DFT results

InVO4 (indium vanadate) (I4_1/a)
functional: rSCAN
remark: doubtful: it includes the strain energy of another functional's geometry
formation energy from the elements: -2.25 eV per atom

KScN2I2 (P4/mbm)
functional: optB86b-vdW
remark: doubtful: it includes the strain energy of another functional's geometry
formation energy from the elements: -1.11 eV per atom

molybdenum hafnium telluride (MoHfTe4) (P-6m2)
functional: PET-OMat-S (machine-learned potential)
remark: doubtful: it includes the strain energy of another functional's geometry
formation energy from the elements: -0.43 eV per atom

MgSiO3 (R3c)
functional: LDA
remark: doubtful: it includes the strain energy of another functional's geometry
formation energy from the elements: -3.05 eV per atom
experimental value: MgSiO3 (enstatite, Pbca): formation enthalpy = -1547.8 kJ/mol, or -3.2084 eV/atom (298 K)

Ni2Si (Fm-3m)
functional: LDA
formation energy from the elements: -0.45 eV per atom
experimental value: Ni2Si (anti-PbCl2 type, low-temperature form, Pnma): formation enthalpy = -132 kJ/mol (298 K)

La-Cr-Fe compound La2Cr2Fe15 (R-3m)
functional: PBE
formation energy from the elements: 0.09 eV per atom

vanadium nickel silicide (VNi4Si10) (R-3m)
functional: SevenNet-0 (machine-learned potential)
formation energy from the elements: -0.33 eV per atom

Zn3Sb2P4 (P-43m)
functional: PBE
remark: doubtful: it includes the strain energy of another functional's geometry
formation energy from the elements: 0.26 eV per atom